Calculated properties

YMnFeSi2 (space group F222, #22), F222 order | PET-OMat-S (machine-learned potential) | G_Hill 63.79 GPa | aggregate Young's modulus Y (VRH) 164.3 GPa | ω_max(Γ) of the simulation cell 397.4 cm^-1 | total-energy difference E − E(ordered I-4m2) 5.045 meV/atom | ν (Hill average) 0.288 | aggregate compressional wave velocity VP 6.212 km/s
CBr3F (tribromofluoromethane) (space group Pnma, #62), at 1.5 GPa | r2SCAN+D3(BJ) (remark: doubtful) | hole effective mass mh* harmonically averaged over directions 2.768 m_e
CaOsN3 (space group Cmcm) | r²SCAN (remark: doubtful) | formation energy per atom -0.17 eV/atom
Y2Fe2In (space group Cmmm, #65) | PBEsol | bulk modulus B 88 GPa
Si2H6Cl5SeTa (space group Cmc21) | rVV10 | formation energy per atom -0.68 eV/atom
AgCu4NiSn2 (space group Pm, #6) | LDA | cell volume per atom 14.0 A^3/atom
ScCr2Ge2 (space group I4/mmm), -0.5% biaxial strain in the (001) plane | HSE06 | total magnetic moment per atom 0.00 Bohr magnetons per atom
TiPt2S2Se4 (space group P3m1) | MS-PBEl (remark: doubtful: it includes the strain energy of another functional's geometry) | formation energy per atom -0.61 eV/atom
HfNb2Cr2N5 (space group Imm2, #44) | PBEsol | calculated band gap 0.00 eV
Ti2CuAl (space group P2_1/m, #11), -1.2% uniaxial strain along [100] | PET-MAD-S 1.6 (machine-learned potential) | cell volume per atom 15.1 A^3/atom
wurtzite-stannite Cu2HgGeS4 (space group Pmn21), at 12 GPa | HSE06 | calculated minimum vertical band gap 1.695 eV [experiment: Cu2HgGeS4 (high-temperature orthorhombic, Pmn21) at ambient pressure: band gap = 1.6 eV]
C7H4BrNS (space group P2_1, #4) | PET-OMat-S+D3(BJ) (machine-learned potential) | cell volume per atom 12.5 A^3/atom